DFT (PBE) gives alpha-AlNaO₂ (R-3m, rhombohedral) (-1% uniaxial deformation along [1-100]) a lowest Γ-point phonon frequency excluding acoustic modes (imaginary reported as negative) of 190.4 cm⁻¹, a one-third of the trace of the high-frequency dielectric tensor of 2.964 and a zero-frequency electronic refractive index (directional average) of 1.722. In experiments on unstrained AlNaO2 (Pna21), the refractive index is 1.566 (at 589 nm).
MACE-MPA-0+D3(BJ) (machine-learned potential) gives ZrS₃ (P2₁/m, monoclinic) (-1% (001) biaxial strain) a lowest Γ-point phonon frequency excluding acoustic modes (imaginary reported as negative) of 64.80 cm⁻¹.
PBE+D3(BJ) predicts that HgLiP (F-43m, cubic) (+2% (111) biaxial strain) has a lowest Γ-point phonon frequency excluding acoustic modes (imaginary reported as negative) of 151.2 cm⁻¹.
PET-OMat-S+D3(BJ) (machine-learned potential) gives AlGa₄InSb₆ (R3, rhombohedral) a lowest Γ-point phonon frequency excluding acoustic modes (imaginary reported as negative) of 33.80 cm⁻¹.
r2SCAN+D3(BJ)-ATM gives Al3P2As (P3m1) a lowest Γ-point phonon frequency excluding acoustic modes (imaginary reported as negative) of 83.14 cm⁻¹, a one-third of the trace of the high-frequency dielectric tensor of 7.585, a zero-frequency electronic refractive index (directional average) of 2.754 and a Δn (ne − no) of 0.002.
DFT (PBEsol) predicts that a two-dimensional (2D) nanosheet of ordered InSe₀.₅S₀.₅ (-1.2% equibiaxial in-plane strain) has a lowest Γ-point phonon frequency excluding acoustic modes (imaginary reported as negative) of 34.23 cm⁻¹.
PET-OMat-S (machine-learned potential) gives Al₃HfCo₄ (Im-3m, cubic) a lowest Γ-point phonon frequency excluding acoustic modes (imaginary reported as negative) of 137.3 cm⁻¹.
DFT (PBEsol) predicts that wurtzite Si₀.₅Ge₀.₅ (P6₃mc, hexagonal) (+2.4% uniaxial deformation along [11-20]) has a lowest Γ-point phonon frequency excluding acoustic modes (imaginary reported as negative) of 63.81 cm⁻¹.